Calculated properties

Formula; Space group; Case; Theory; Remark; Result
Na2GeO3; Cmc21; -; GW (G0W0@PBE); -; computed E_gap 5.70 eV
CdZnO2; P-6m2; -; PBE; -; "crystal density 6.188 g/cc; average distance from each atom to its closest neighbor 2.148 angstrom; cell length a 3.720 angstrom; c-axis lattice parameter 4.698 angstrom; Cd-site bond length averaged over the 5 nearest neighbours 2.228 angstrom"
KTiSSe; Pmm2; -; PBE; -; net magnetic moment μ 0.25 μ_B/atom
Ga2SbCl; P-6m2; -; rev-vdW-DF2; -; V/N 28.4 A^3/atom
Mn₉InGa₂; P6̄2m; -; SCAN; doubtful; net magnetic moment μ 0.99 μ_B/atom
Sc2GaN3; P-3m1; -; LDA; -; "single-crystal elastic constant C33 450.2 GPa; single-crystal elastic constant C44 105.2 GPa; isotropic Poisson ratio (VRH) 0.266; speed of sound (longitudinal, polycrystalline) 8.610 km s⁻¹; polycrystalline transverse sound velocity 4.863 km s⁻¹; Debye temperature ΘD from the average sound velocity 738.3 K"
HfZr₅C₃N₃; Cm; -; PET-OMAD-S (machine-learned potential); without LO-TO splitting; highest Γ-point phonon frequency 638 cm⁻¹
CoFe; Cmmm; uniaxially strained by +4.5% along [100], zero transverse strain; PBEsol; -; "average distance from each atom to its closest neighbor 2.457 angstrom; shortest center-to-vertex distance in the Fe coordination polyhedron 2.457 angstrom; distance from iron to the furthest atom in its first coordination sphere 2.474 angstrom"